Simulation summary

amorphous InGaZnO4 quenched at 3 K/ps, Ga atom (with a share of the trapped electrons; neighbours O at 1.85, 1.89 and 1.91 Å; nearest metal Ga at 2.57 Å; 1.72 Å from the defect) at an O vacancy (charge 0; the missing O was bonded to 1 In and 2 Ga; nearest metals Ga at 1.5 Å, Ga at 1.7 Å, In at 2.4 Å, In at 3.2 Å and Ga at 3.6 Å) by r²SCAN (remark: such values missed their lab check; a learned potential made the glass) => C_Q(⁷¹Ga) 15.5 MHz, quadrupole asymmetry parameter η 0.36
amorphous form of Ga2O3, Ga atom (bonded to 4 O at 1.80 to 1.93 Å), quenched, defect-free, sample ID 2 by r²SCAN (remark: such values missed their lab check; a learned potential made the glass) => C_Q(⁷¹Ga) 19.6 MHz, quadrupole asymmetry parameter η 0.86
a-InGaZnO (In:Ga:Zn = 1:3:2), Ga atom (bonded to 4 O; 2.98 Å from the defect) at interstitial H (charge -1; as a hydroxyl; nearest metals Zn at 2.4 Å, In at 2.7 Å, Ga at 2.7 Å, Zn at 2.7 Å and In at 2.8 Å) by LAK on r²SCAN geometries (remark: such values missed their lab check; a learned potential made the glass; metals trap two of the electrons, and in HSE06 such forms are almost never as stable as charge +1; includes a lasting rearrangement of the glass) => C_Q(⁷¹Ga) -11.7 MHz